First-principles data

Fe3Si4 (C2/m), (010) surface, 5.4 Å film / MS1 (remark: doubtful) / work function: 4.47 eV
GaNiZr4(100) surface (I422), 10.0-Å-thick slab / r2SCAN meta-GGA / work function: 3.05 eV
Sc4TiIr5 (P4/mmm), (110) surface, 8.7 Å film / HSE06 hybrid DFT / work function: 4.25 eV
Al8CoCu2(001) surface (C2/m), 9.9-Å-thick slab / vdW-DF-C09 / work function: 3.91 eV
MgPtRhSc(110) surface (F-43m), 8.9-Å-thick slab / HSE06 hybrid DFT / work function: 4.15 eV
CoIrScSn(110) surface (F-43m), 6.7-Å-thick slab / DFT (PBEsol) / work function: 4.27 eV
Ag2LaZn2, film, in (100) orientation,, thickness ≈ 8 Å, indices referred to the ordered cell, Cu substituted for the outermost Ag / HSE06 hybrid DFT / work function: 3.36 eV
Au2Cu3, film, in (001) orientation,, ca. 15 Å thick, outermost gold exchanged for lithium / HSEsol+SOC / work function: 3.03 eV
IrNb8(100) surface (I4/mmm), 14.5-Å-thick slab / vdW-DF2 / work function: 3.48 eV
Pt2TiZn2(100) surface (C2/m), 9.2-Å-thick slab / r2SCAN+SOC / work function: 4.28 eV
Au2CaMg(11-20) surface (R-3m), 9.3-Å-thick slab / r2SCAN+SOC / work function: 3.70 eV
LaPd6Te2(100) surface (I4mm), 4.1-Å-thick slab / HSE06 hybrid DFT / work function: 4.00 eV
AlTa2, film, in (101) orientation,, ~10 Å thick / WC / work function: 4.24 eV
Co2GaGe2(0001) surface (P-3m1), 18.9-Å-thick slab / HSE06 hybrid DFT (remark: doubtful) / work function: 4.85 eV
AgCa2Pd2(100) surface (Immm), 6.7-Å-thick slab / HSE12s+SOC / work function: 3.37 eV
Pt2RhRu5(11-20) surface (P3m1), 4.1-Å-thick slab / HSE06 hybrid DFT / work function: 4.68 eV
Mo3NbS4Se4 (Cm), isolated sheet, 2L / DFT-LDA / work function: 5.85 eV
V2TaNbO8 (Immm), (001) surface, 10.0 Å film / r2SCAN meta-GGA / work function: 5.02 eV
La3W2N6 (I4/mmm), (101) surface, 7.8 Å film / HSE06 hybrid DFT (remark: doubtful) / work function: 2.75 eV
Al2MoTi(010) surface (Imm2), 12.6-Å-thick slab / HSE06 hybrid DFT / work function: 4.26 eV
NPtScTi2(100) surface (I4/mcm), 11.4-Å-thick slab / GAM / work function: 3.10 eV
gamma-ZrH (P42/mmc), (101) surface, 5.4 Å film / r2SCAN meta-GGA / work function: 3.91 eV
bcc Ta(311) surface, 3.5-Å-thick slab / DFT-LDA / work function: 4.26 eV [experiment: Ta (Im-3m): work function = 4.19 eV (thermionic emitter)]
Cu3NiPt2(001) surface (I41/amd), 5.5-Å-thick slab / DFT (PBEsol) / work function: 5.35 eV
MgYPd, (001) film, about 13 Å thick (on the ordered crystal's own axes) / r2SCAN meta-GGA / work function: 3.12 eV
V4AuAlC2 (P-6m2), (11-20) surface, 5.8 Å film / r2SCAN meta-GGA / work function: 4.08 eV
AuMoTi2(110) surface (P4/mmm), 9.1-Å-thick slab / HSEsol / work function: 4.40 eV
AlBiSe, Pb_Bi in a sheet, site fraction 1/12 / r2SCAN meta-GGA / work function: 4.05 eV
AlPd8(001) surface (I4/mmm), 3.9-Å-thick slab / vdW-DF / work function: 4.91 eV
Zr6S3Se8Cl, sheet, close pair / HSE06 hybrid DFT (remark: doubtful) / work function: 5.04 eV
BaIn3Mg, film, in (100) orientation,, ca. 7 Å thick, outermost indium exchanged for aluminum / DFT-LDA / work function: 2.91 eV
TiV6Mn2 (C2/m), (100) surface, 13.2 Å film / r2SCAN meta-GGA / work function: 4.12 eV